DFT results

Compound & Symmetry & Theory & Remark & Energy relative to the composition-weighted average of Ba$_{4}$Mg$_{2}$P$_{3}$Cl$_{3}$ and Sr$_{4}$Mg$_{2}$P$_{3}$Cl$_{3}$ in their C2/m forms [meV atom⁻¹] \\
\hline
BaSr3Mg2P3Cl3 & Cm & r2SCAN meta-GGA & doubtful: it includes the strain energy of another functional's geometry & -4.570 \\